First-principles data

Sr2UCu2S5 [C2/m] was studied in PET-OMat-S+D3(BJ) (machine-learned potential), where its formation energy equals -1.48 eV/atom. TaNbInC (tantalum niobium indium carbide) [P-6m2, #187] was studied in r2SCAN+SOC (remark: doubtful: it includes the strain energy of another functional's geometry), where its formation energy equals -0.53 eV/atom. ordered Rb0.5K0.5ZnP [P-3m1, #164] was studied in SCAN+rVV10 (remark: doubtful: it includes the strain energy of another functional's geometry), where its formation energy equals -0.54 eV/atom. CGeSi3 [Imm2, #44] was studied in PBEsol, where its formation energy equals 0.17 eV/atom.